Calculated properties

amorphous InGaZnO4 quenched at 270 K/ps, O vacancy holding one H (charge 0; as H on metal; the missing O was bonded to 1 In, 1 Ga and 1 Zn; nearest metals Zn at 1.7 Å, In at 2.1 Å, Ga at 2.5 Å, Zn at 3.2 Å and Zn at 3.5 Å) | r²SCAN (remark: not checked against measurements; a learned potential made the glass; this form is never the stable one in HSE06) | standard deviation of the complete electron paramagnetic resonance line shape from hyperfine coupling to indium, gallium and hydrogen nuclei 103.5 mT | rms EPR linewidth ΔB_rms (whole pattern, In, Ga and H hyperfine structure, top-contributing nucleus left out) 11.4 mT | spin-density participation ratio normalised to a cell of about 170 atoms 0.046
otherwise H-terminated Ge(001)-(2×1), reaction Ge2H6(g) → GeH3* + GeH3* (dissociative adsorption; GeH3 goes to the Sn atom and GeH3 to the Ge atom) at the two atoms of one dimer (bare Ge and bare Sn), periodic surface cell, 2.56 nm² | transition-state theory on rev-vdW-DF2//r²SCAN+rVV10 (remark: r2SCAN+rVV10 missed its lab check on barriers; a lower path may exist) | base-10 logarithm of the per-site rate (s⁻¹, per free site) of barrier crossing from the gas at 1 Torr and 300 °C -4.2 | base-10 logarithm of the per-site rate (s⁻¹, per free site) of barrier crossing from the gas at 1 Torr and 400 °C -3.3 | base-10 logarithm of the per-site rate (s⁻¹, per free site) of barrier crossing from the gas at 1 Torr and 500 °C -2.6 | log₁₀ of the first-order rate constant for reaction from the adsorbed state, in s⁻¹, at 300 °C 3.1 | log₁₀ of the first-order rate constant for reaction from the adsorbed state, in s⁻¹, at 400 °C 4.6 | log₁₀ of the first-order rate constant for reaction from the adsorbed state, in s⁻¹, at 500 °C 5.6